We ran r2SCAN+rVV10 on the (110) surface of MnBiO4 (I41/amd) (5.1 Å film) and found that its ionization energy is 5.79 eV. We ran r2SCAN+D3(BJ)-ATM+SOC on the (10-11) face of hexagonal lanthanum oxide (P-3m1) (11.8-Å-thick slab) and found that its ionization energy is 2.38 eV. When the (11-20) face of Cs2PbF6 (P-3m1) (12.8-Å-thick slab) is calculated with HISS+SOC, the ionization energy is 10.16 eV. When the (110) face of MoGeO4 (I4_1md) (6.8-Å-thick slab) is calculated with LDA, the ionization energy is 5.80 eV. When a sheet of Ga2SeS (Cm) (2 layers) is calculated with r2SCAN+D3(BJ) (remark: doubtful), the ionization energy is 5.82 eV. When the (001) surface of Li2O (Pnma) (5.8 Å film) is calculated with PBEsol, the ionization energy is 3.58 eV. We ran revTPSS on a 2D form of platinum disulfide and found that its ionization energy is 6.38 eV. When the (11-20) face of CsFeGaF6 (P312) (8.1-Å-thick slab) is calculated with HSE06, the ionization energy is 5.89 eV. We ran r2SCAN+D3(BJ) on the (110) face of BeGeSb2 (I-42d) (4.1-Å-thick slab) and found that its ionization energy is 5.04 eV. When the (100) face of SnGe2Se2Te (Cmc2_1) (8.7-Å-thick slab) is calculated with N12-SX, the ionization energy is 4.78 eV. We ran rev-vdW-DF2 on a 2D form of TiSn3S7Se (Pm) (layer count 2) (remark: doubtful) and found that its ionization energy is 6.22 eV. We ran r2SCAN+SOC on a 2D form of ordered PtS0.5Se1.5 (P2_1/m) (layer count 2) and found that its ionization energy is 5.42 eV.